hydroxylated monoclinic HfO2(001), with 7.6 bridging OH per nm², Cl atom (in Cl5Si2; bonded to Si, and to Hf of the surface; accepting an H bond from O) of the adsorbed product of the step O-H* + Si2Cl6 → O-Si(SiCl3)Cl2* + HCl (SiCl3 = trichlorosilyl), coverage 0.95 per nm² | r2SCAN ΔSCF on r2SCAN+rVV10 geometries (remark: its lab check passed, but had no case like this; the product may have lower forms) | Cl 2p3/2 core ionization energy (relative to the vacuum level of the surface with no adsorbate, calibrated using one experimental peak): 203.92 eV
clean Rh(111) surface, Cl atom (bonded to W; one of 2 alike) of intact adsorbed WCl6, at a coverage of 1.01/nm² | PBEsol ΔSCF on r2SCAN+rVV10 geometries (remark: its lab check passed, but had no case like this; at best metastable, as a reacted form is lower; a charge-transfer final state, so the main line may lie higher) | Cl 2p3/2 binding energy (referenced to the Fermi level, calibrated to one measured line): 197.59 eV
hydroxylated wurtzite ZnO(10-10), with 3.0 terminal OH, 3.0 bridging OH and 3.0 H2O per nm², Cl atom (in Cl3Zr; bonded to Zr; accepting an H bond from O; one of 3 alike) of the adsorbed product of the step O-H* + ZrCl4 → O-ZrCl3* + HCl, coverage 0.75 per nm² | HSE06 ΔSCF on r2SCAN+rVV10 geometries (remark: its lab check passed, but had no case like this; the product may have lower forms) | Cl 2p3/2 core ionization energy (relative to the vacuum level of the surface with no adsorbate, calibrated using one experimental peak): 203.09 eV
bare alpha-Al2O3 (0001), Cl atom (bonded to P; one of 3 alike) of intact adsorbed PCl3, at a coverage of 0.73/nm² | PBEsol ΔSCF on r2SCAN+rVV10 geometries (remark: its lab check passed, but had no case like this; at best metastable, as a reacted form is lower; less sure, as electrons probably drifted into a level that the hole pulls down) | Cl 2p3/2 core ionization energy (relative to the vacuum level of the surface with no adsorbate, calibrated using one experimental peak): 206.17 eV
α-cristobalite SiO2(101) with 2.4 OSiMe3 and 2.4 OH per nm², Cl atom (bonded to In; one of 3 alike) of intact adsorbed InCl3, coverage 0.61 per nm² | HSE06 ΔSCF on r2SCAN+rVV10 geometries (remark: its lab check passed, but had no case like this; one of several forms of this termination) | Cl 2p3/2 core ionization energy (relative to the vacuum level of the surface with no adsorbate, calibrated using one experimental peak): 203.99 eV
Si(100)-(2×1), with one OH and one H on each dimer, and every OH on the same side of the row, Cl atom (in Cl3Ge; bonded to Ge; accepting an H bond from O; one of 3 alike) of reacted GeCl4 (split into Cl3Ge (on Si) and Cl (on Si)), coverage 0.85 per nm² | PBEsol ΔSCF on r2SCAN+rVV10 geometries (remark: its lab check passed, but had no case like this; the surface is metastable, as it has a lower form; includes a rearrangement of the slab; other products may be lower) | Cl 2p3/2 core ionization energy (relative to the vacuum level of the surface with no adsorbate, calibrated using one experimental peak): 203.72 eV
bare, distorted (100) surface of cubic TaN, Cl atom (bonded to Si, and to Ta of the surface; Cl-Si 2.50 Å, Cl-surface Ta 2.52 Å; one of 3 alike) of intact adsorbed Si2Cl6, at a coverage of 0.65/nm² | PBEsol ΔSCF on r2SCAN+rVV10 geometries (remark: its lab check passed, but had no case like this; the thin slab distorts; the surface is metastable, as it has a lower form; partly dissociated, with a bond stretched by over 18%; the slab is probably too thin, so it may be 0.4 eV off) | Cl 2p3/2 binding energy (referenced to the Fermi level, calibrated to one measured line): 199.05 eV
clean AlN(10-10), Cl atom (in Cl2HSi; bonded to Si, and to Al of the surface) of reacted SiHCl3 (split into Cl2HSi (on Al and N) and Cl (on Al)), at a coverage of 1.08/nm² | HSE06 ΔSCF on r2SCAN+rVV10 geometries (remark: its lab check passed, but had no case like this; other products may be lower) | Cl 2p3/2 core ionization energy (relative to the vacuum level of the surface with no adsorbate, calibrated using one experimental peak): 205.21 eV